formula & symmetry & case & theory & remark & defect formation enthalpy ΔHf [eV] \\
\hline
Ta2NbMo3 & P4/mmm & neutral Mo-on-Nb antisite, 24-atom cell, from the pure elements & DFT-PBEsol & - & 0.02 \\
AgGe4La2Pt3 & P-4m2 & neutral Ge on the Pt site (Ge_{Pt}) (5-fold site), 30-atom host supercell, chemical potentials taken from the elemental phases & hybrid DFT (HSE06) & doubtful: it includes the strain energy of another functional's geometry & 1.84 \\
Al7Cu5Zr & C2 & neutral Cu on the Al site (Cu_{Al}) (next to 6 Al and 4 Cu), 26-atom host supercell, chemical potentials taken from the elemental phases & vdW-DF-cx & doubtful: it includes the strain energy of another functional's geometry & -0.59 \\
C4HfNb5 & P-1 & neutral Nb interstitial (Nb_{i}), 30-atom host supercell, chemical potentials taken from the elemental phases & rev-vdW-DF2 & doubtful: it includes the strain energy of another functional's geometry & 4.89 \\
Cr2K2O8Pb & R-3m & neutral Pb on the Cr site (Pb_{Cr}), 26-atom host supercell, chemical potentials taken from the elemental phases & DFT (r2SCAN) & doubtful: the cell's symmetry or starting geometry may have kept it from a lower structure & 10.13 \\
AgNaSe4Y2 & P2/m & neutral vacancy on the Na sublattice (V_{Na}), 32-atom host supercell, chemical potentials taken from the elemental phases & DFT (r2SCAN) & - & 3.22 \\
Ga3GeSr2Zn4 & C222 & neutral Ga on the Zn site (Ga_{Zn}) (site 3 of 3), 30-atom host supercell, chemical potentials taken from the elemental phases & DFT (r2SCAN) & - & -0.20 \\
Pd6CuGa & P4/mmm & neutral Pd-on-Ga antisite, 32-atom cell, from the pure elements & hybrid DFT (HSE06) & doubtful: it includes the strain energy of another functional's geometry & 1.95 \\
CoHfO8Sr4 & Cmmm & neutral vacancy on the Sr sublattice (V_{Sr}) (site 1 of 2), 28-atom host supercell, chemical potentials taken from the elemental phases & DFT (r2SCAN) & - & 7.95 \\
La3ScO & Pm-3m & neutral La vacancy, 35-atom cell, from the pure elements & hybrid DFT (HSE06) & doubtful: it includes the strain energy of another functional's geometry & 2.25 \\
Ba2S4Si & P2_1/m & neutral vacancy on the Ba sublattice (V_{Ba}) (11-fold site), 28-atom host supercell, chemical potentials taken from the elemental phases & DFT (r2SCAN) & - & 8.18 \\
AsK2Pb2Sb & P3m1 & neutral vacancy on the Sb sublattice (V_{Sb}), 24-atom host supercell, chemical potentials taken from the elemental phases & PBEsol+D3(BJ) & doubtful: it includes the strain energy of another functional's geometry & 1.70 \\
Al3Fe2Ru & P4/mmm & neutral Fe on the Ru site (Fe_{Ru}), 24-atom host supercell, chemical potentials taken from the elemental phases & SevenNet-l3i5 (machine-learned potential) & doubtful: it relaxed to a cell whose proportions differ from the given one's by over 8% & 0.67 \\
MgO2Zn & Cmmm & neutral Zn on the Mg site (Zn_{Mg}) (site 2 of 2), 24-atom host supercell, chemical potentials taken from the elemental phases & DFT (LDA) & doubtful: it includes the strain energy of another functional's geometry & 2.94 \\
In4NP3 & Pmm2 & neutral P-on-In antisite (next to 1 N), 32-atom cell, from the pure elements & r2SCAN+D3(BJ) & - & 1.79 \\
Br2GeIRb & P2_1/m & neutral vacancy on the Rb sublattice (V_{Rb}), 30-atom host supercell, chemical potentials taken from the elemental phases & DFT-PBEsol & - & 3.92 \\